{"compound": "R-3m PdCoO2(01-12)/R-3m CuRhO2(10-11) stack", "method": "r2SCAN+rVV10 with HSE06 band edges", "remark": "this method failed a lab check: a barrier's change between two metals on one substrate", "electron barrier height [eV]": 1.29, "hole barrier height [eV]": 1.00}
{"compound": "Pnma YF3(010)/Fm-3m TaC(100) interface", "method": "r2SCAN+rVV10", "remark": "this method missed its lab check", "film's through-thickness static dielectric constant κ": 8.95}
{"compound": "tin telluride", "space_group": "Fm-3m, cubic", "method": "hybrid DFT (HSE06)", "remark": "a coarse k-mesh leaves it low", "high-frequency permittivity ε_∞": 29.1, "expt.": "electronic permittivity = 45"}
{"compound": "amorphous Hf0.7Al0.3O1.85 on GaN", "method": "dielectric-dependent PBE0", "remark": "a learned potential made the glass", "theoretical dielectric film band gap (E_g) [eV]": 6.378}
{"compound": "film of Re on GaP(110)", "method": "r2SCAN with HSE06 band edges", "remark": "this method failed a lab check: a barrier's change between two contacts on one III–V crystal; this method failed a lab check: a barrier's change between two nitrides or other such compounds on Si or Ge", "electron barrier height [eV]": 0.99, "hole barrier height [eV]": 1.24}
{"compound": "I4/m Ti5Se4(100)/Ia-3 Sc2O3(110) interface", "method": "r2SCAN+rVV10", "remark": "this method failed a lab check: work of separation", "work of separation (WoS) [J m⁻²]": 0.90}
{"compound": "I-42d CdSiAs2(110) covered by I-42d AgGaSe2(110), coincidence cell 3", "method": "r2SCAN+rVV10 with dielectric-dependent hybrid r2SCAN band edges", "remark": "this method missed its lab check", "band offset VBM(film) − VBM(substrate) [eV]": -0.56, "band offset CBM(film) − CBM(substrate) [eV]": -0.49}
{"compound": "InAs/Al0.5Ga0.5Sb on InAs(001)", "method": "HSE06 with spin–orbit coupling", "band offset CBM(second layer) − CBM(first layer) [eV]": 1.287, "band offset VBM(first layer) − VBM(second layer) [eV]": -0.410, "theoretical bandgap of the first layer [eV]": 0.300, "theoretical bandgap of the second layer [eV]": 1.177}
{"compound": "P6/mmm LaZn5(0001)/Fm-3m ZrO2(111) stack", "method": "r2SCAN+rVV10 with HSE06 band edges", "remark": "this method failed a lab check: a barrier's change between two metals on one substrate", "electron barrier height [eV]": 0.52, "hole barrier height [eV]": 4.48}
{"compound": "P42/nmc ZrO2(101) on R-3m Bi2Se3(0001)", "method": "r2SCAN+rVV10", "work of separation (WoS) [J m⁻²]": 0.30, "minimum interfacial distance [Å]": 3.10, "potential step due to the interface dipole [eV]": 0.14}
{"compound": "Fm-3m LaS(100) on 6H SiC(10-10)", "method": "r2SCAN+rVV10 with HSE06 band edges", "remark": "this method failed a lab check: a barrier's change between two metals on one substrate", "electron barrier height [eV]": 1.80, "hole barrier height [eV]": 1.12}
{"compound": "In(101) on YOF(0001)", "method": "r2SCAN+rVV10", "remark": "this method failed a lab check: a work of adhesion's change between two substrates", "interfacial cleavage energy [J m⁻²]": 0.32, "W_ad (capped at 2γ_metal) [J m⁻²]": 0.32, "θ_c [degrees]": 112}